TASK run on C interstitial near the Al2O3/4H-SiC(0001) interface, 1.7 Å into the 4H-SiC from interface 2, the C face, (000-1), of 4H-SiC against Al2O3, bonded to 2 C at charge +2, bonded to 2 C + 1 Si at charge -2 (remark: one site in one model; a metastable level in HSE06; includes a wider rearrangement of the stack; the defect moves or rebonds away from this site; not converged with the cell's size; the same calculation in HSE06 missed its lab check) finished: transition level above valence band of 4H-SiC (+2/+1) = 1.09 eV, transition level above valence band of 4H-SiC (+1/0) = 1.13 eV
binary-encounter-Bethe (BEB) theory on G0W0 levels//ωB97X-D3(BJ) run on gaseous Pd(O2CH), name: (formato)palladium (remark: not checked against measurements) finished: total electron-impact ionization cross section at 10 eV = 0.0358 Å², total electron-impact ionization cross section at 12 eV = 0.663 Å², total electron-impact ionization cross section at 15 eV = 2.10 Å², total electron-impact ionization cross section at 20 eV = 4.53 Å², total electron-impact ionization cross section at 30 eV = 7.94 Å², total electron-impact ionization cross section at 50 eV = 11.0 Å²
hybrid DFT (HSE06) run on corundum (Al2O3), Mg_Al-Cu_i pair, charge -1, spin 1/2, about C3 symmetry, nucleus: O with 4 Al at 1.81 to 2.00 Å, 4.38 Å from the atom with the most spin, mean of 3 alike (remark: this charge is never the stable one) finished: principal ¹⁷O hyperfine value (smallest in size) = -10.7 MHz, principal ¹⁷O hyperfine value (middle in size) = -10.8 MHz, principal ¹⁷O hyperfine value (largest in size) = -12.7 MHz, core-polarization part of the isotropic ¹⁷O hyperfine coupling = 0.20 MHz
DFT (r2SCAN) run on amorphous In-Zn oxide (In:Zn = 1:2), O atom (neighbours Zn at 1.94 Å (which has 5 O), In at 2.08 Å (6 O), In at 2.08 Å (5 O); 3.18 Å from the defect) at an O vacancy holding one H (charge -1; as H on metal; the missing O was bonded to 3 Zn; nearest metals Zn at 1.7 Å, Zn at 1.7 Å, Zn at 2.8 Å, Zn at 3.1 Å and In at 3.1 Å) (remark: such values missed their lab check; a learned potential made the glass; it may ionize in a larger cell; metals trap two of the electrons, and in HSE06 such forms are almost never as stable as charge +1; includes a lasting rearrangement of the glass) finished: quadrupole coupling C_Q of ¹⁷O = 4.57 MHz, field-gradient asymmetry η = 0.40
r2SCAN+rVV10//rev-vdW-DF2 run on the reaction Si2H6* → 2 SiH3* on Ru/Si-terminated CsCl-type RuSi(110) precovered with 2.1 tmm per nm², 0.97 nm² cell, tmm: trimethylenemethane (remark: not checked against measurements; an adsorbate has partly split; it may split as it lands) finished: reaction energy (each species adsorbed separately) = -0.48 eV
DFT (r2SCAN) run on a-In–Ga–Zn–O with cation ratio In:Ga:Zn = 1:3:2, O atom (bonded to 1 In and 2 Ga; 3.26 Å from the defect) at an O vacancy holding one H (charge +1; as H on metal; the missing O was bonded to 3 Ga; nearest metals Ga at 1.8 Å, Ga at 1.8 Å, Ga at 3.3 Å, Ga at 3.4 Å and Ga at 3.4 Å) (remark: not checked against measurements; a learned potential made the glass; without the cell's charged background, about 0.2 eV higher per unit of positive charge; with the core hole its sign may differ) finished: initial-state O 1s binding-energy shift (relative to its element's mean in the defect-free film) = -0.07 eV, initial-state O 1s binding-energy shift (relative to the same atom without the defect) = -0.11 eV
ωB97X-V run on gas-phase product complex Co((CH3)3CNH)(CO)3·CH3CHCH2 from the protonolysis Co(CH2CHCH2)(CO)3 + (CH3)3CNH2, singlet finished: H-C distance (bond that the reaction forms) = 1.10 Å, H-C Mayer bond order (bond that the reaction forms) = 0.95
DD-r2SCAN run on c-In2O3, F_i, net spin 2 μB at charge +1 and 1 μB at charge 0 (remark: the same atoms are lower as another defect; such values missed their lab check) finished: effective phonon energy (charge +1, along the +1/0 configuration coordinate) = 24 meV, relaxation energy (charge 0, from the geometry of charge +1) = 1.16 eV, Huang Rhys factor (charge 0, from the geometry of charge +1) = 36, effective phonon energy (charge 0, along the +1/0 configuration coordinate) = 28 meV, emission width at 0 K (electron capture at charge +1) = 0.50 eV